DFT results

We ran r2SCAN+rVV10 on the reaction F* + H* → HF(g) (recombinative desorption) at facing atoms of two dimer rows (Ge-F and Ge-H) on clean Ge(001)-(2×1) apart from the reaction site (surface supercell of 2.56 nm²) and found that its TS distance between the F and H atoms that become bonded is 1.30 Å, its transition-state interatomic distance of the Ge–H bond broken in the reaction is 1.80 Å, its transition-state interatomic distance of the Ge–F bond broken in the reaction is 2.09 Å and its lower bound on the imaginary frequency of the transition state is 1155 cm^-1.